compound, case, functional, remark, result
adlayer of CuCp on Al-terminated θ-CuAl2(001), A = 1.46 nm², optB88-vdW//rev-vdW-DF2, not checked against measurements, "average formation energy per adsorbate with respect to solid Cu, CH4 gas and H2 gas, 4.8 adsorbates/nm² 5.71 eV; average formation energy per adsorbate with respect to solid Cu, CH4 gas and H2 gas, 5.5 adsorbates/nm² 5.96 eV"
adlayer of atomic Ti on Si/Ti-terminated C54-TiSi2(131) (axes a < b < c), A = 1.11 nm², RPBE//rev-vdW-DF2, not checked against measurements; the surface itself rearranges; lies above a mixture of thinner and denser layers in rev-vdW-DF2; the program warned about an electronic state, "average formation energy per adsorbate at a coverage of 5.4 nm⁻², relative to bulk Ti 0.24 eV; average formation energy per adsorbate at a coverage of 7.2 nm⁻², relative to bulk Ti 0.23 eV"
SiH(ads) on Rh(211), A = 1.07 nm², RPBE//rev-vdW-DF2, -, "E_f per adsorbate at 15.0 nm⁻² (average, referenced to SiH4(g) and H2(g)) -0.95 eV"
an adlayer of CH on Co/Si-terminated CoSi(100), 1.17 nm² cell, RPBE//rev-vdW-DF2, not checked against measurements; lies above a mixture of thinner and denser layers in rev-vdW-DF2, "E_f per adsorbate at 8.5 nm⁻² (average, referenced to CH4(g) and H2(g)) 2.27 eV"
aluminum adlayer on aluminum-terminated NiAl(100), A = 1.0 nm², optB88-vdW//rev-vdW-DF2, not checked against measurements, "average formation energy per adsorbate at a coverage of 16.1 nm⁻², relative to bulk Al -0.15 eV"
atomic N adlayer on Ru(10-11), A = 0.93 nm², r2SCAN+rVV10//rev-vdW-DF2, -, "adlayer formation energy per adsorbate at 1.1/nm², with gas-phase N2 as the reference state -1.31 eV; adlayer formation energy per adsorbate at 4.3/nm², with gas-phase N2 as the reference state -1.16 eV; adlayer formation energy per adsorbate at 7.6/nm², with gas-phase N2 as the reference state -0.93 eV; adlayer formation energy per adsorbate at 8.6/nm², with gas-phase N2 as the reference state -0.87 eV; adlayer formation energy per adsorbate at 9.7/nm², with gas-phase N2 as the reference state -0.71 eV; adlayer formation energy per adsorbate at 11.9/nm², with gas-phase N2 as the reference state -0.38 eV"
an adlayer of OH on Si-terminated tetragonal WSi2(112), 1.24 nm² cell, RPBE//rev-vdW-DF2, not checked against measurements, "E_f per adsorbate at 0.8 nm⁻² (average, referenced to H2O(g) and H2(g)) -1.14 eV; E_f per adsorbate at 2.4 nm⁻² (average, referenced to H2O(g) and H2(g)) -1.13 eV; E_f per adsorbate at 4.8 nm⁻² (average, referenced to H2O(g) and H2(g)) -1.11 eV"
NH(ads) on Cu(111), A = 0.9 nm², r2SCAN+rVV10//rev-vdW-DF2, at best metastable in rev-vdW-DF2, "E_f per adsorbate at 15.5 nm⁻² (average, referenced to NH3(g) and H2(g)) 2.21 eV"
an adlayer of CH3CH(CH3)O on N/Ti-terminated TiN(100), 1.07 nm² cell, RPBE//rev-vdW-DF2, "not checked against measurements; the surface itself rearranges; at best metastable in rev-vdW-DF2; a forced packing, past saturation", "average formation energy per adsorbate at a coverage of 8.4 nm⁻², relative to gas-phase CH4, H2O and H2 5.64 eV"
an adlayer of atomic Cl on Ir(111), 1.03 nm² cell, rev-vdW-DF2, -, "adlayer formation energy per adsorbate at 1.0/nm², with gas-phase Cl2 as the reference state -1.80 eV; adlayer formation energy per adsorbate at 1.9/nm², with gas-phase Cl2 as the reference state -1.78 eV; adlayer formation energy per adsorbate at 3.9/nm², with gas-phase Cl2 as the reference state -1.72 eV; adlayer formation energy per adsorbate at 4.8/nm², with gas-phase Cl2 as the reference state -1.71 eV; adlayer formation energy per adsorbate at 6.8/nm², with gas-phase Cl2 as the reference state -1.68 eV; adlayer formation energy per adsorbate at 7.8/nm², with gas-phase Cl2 as the reference state -1.66 eV"
adlayer of MeCp on Sc/Si-terminated ScSi(010) (axes c < a < b), A = 1.6 nm², rev-vdW-DF2, not checked against measurements, "E_f per adsorbate at 0.6 nm⁻² (average, referenced to CH4(g) and H2(g)) 4.27 eV; E_f per adsorbate at 1.3 nm⁻² (average, referenced to CH4(g) and H2(g)) 4.26 eV; E_f per adsorbate at 1.9 nm⁻² (average, referenced to CH4(g) and H2(g)) 4.31 eV; E_f per adsorbate at 2.5 nm⁻² (average, referenced to CH4(g) and H2(g)) 4.40 eV; E_f per adsorbate at 3.1 nm⁻² (average, referenced to CH4(g) and H2(g)) 4.74 eV; E_f per adsorbate at 4.4 nm⁻² (average, referenced to CH4(g) and H2(g)) 5.29 eV"
adlayer of dmap on Si-terminated NiSi2(111), "1.54 nm² cell, dmap: 1-dimethylamino-2-propoxide", rev-vdW-DF2, "not checked against measurements; the surface itself rearranges; a forced packing, past saturation", "average formation energy per adsorbate at a coverage of 5.2 nm⁻², relative to gas-phase CH4, H2O, NH3 and H2 4.31 eV; average formation energy per adsorbate at a coverage of 5.9 nm⁻², relative to gas-phase CH4, H2O, NH3 and H2 5.19 eV"